r2SCAN run on Na7(HPO4)2(PO4) in Pc finished: maximum thickness-shear mode (TSM) coupling k² = 13.9 %, largest thin-film transverse piezoelectric coefficient e31,f = 0.46 C m⁻², maximum energy harvesting figure of merit e31,f²/ε = 3.5 GPa
r²SCAN+rVV10 run on orthorhombic TiK2O2F2 in No. 42 finished: maximum thickness-shear mode (TSM) coupling k² = 92.0 %
r2SCAN run on trigonal potassium hexafluorostannate in No. 159 finished: maximum thickness-shear mode (TSM) coupling k² = 1.1 %
r2SCAN run on triclinic VNb3Ba2O12 in No. 1 finished: maximum thickness-shear mode (TSM) coupling k² = 9.9 %, largest thin-film transverse piezoelectric coefficient e31,f = 1.29 C m⁻², maximum energy harvesting figure of merit e31,f²/ε = 8.6 GPa
r²SCAN+rVV10 run on trigonal sodium tin bromide in No. 159 finished: maximum thickness-shear mode (TSM) coupling k² = 7.1 %
r2SCAN run on LaThTaO6 in P-62c finished: maximum thickness-shear mode (TSM) coupling k² = 0.4 %, largest thin-film transverse piezoelectric coefficient e31,f = 0.32 C m⁻², maximum energy harvesting figure of merit e31,f²/ε = 0.6 GPa
r2SCAN run on monoclinic K2NbO4H in No. 7 finished: maximum thickness-shear mode (TSM) coupling k² = 54.3 %, largest thin-film transverse piezoelectric coefficient e31,f = 7.75 C m⁻², maximum energy harvesting figure of merit e31,f²/ε = 57.8 GPa
r2SCAN run on rhombohedral potassium trifluorostannate(II) in No. 161 finished: maximum thickness-shear mode (TSM) coupling k² = 47.9 %
r2SCAN run on trigonal TiBiSbO6 in No. 149 finished: maximum thickness-shear mode (TSM) coupling k² = 0.7 %, largest thin-film transverse piezoelectric coefficient e31,f = 1.05 C m⁻², maximum energy harvesting figure of merit e31,f²/ε = 3.1 GPa
r2SCAN run on monoclinic Pb2Cs3F7 in No. 7 finished: maximum thickness-shear mode (TSM) coupling k² = 23.0 %, largest thin-film transverse piezoelectric coefficient e31,f = 0.60 C m⁻², maximum energy harvesting figure of merit e31,f²/ε = 3.1 GPa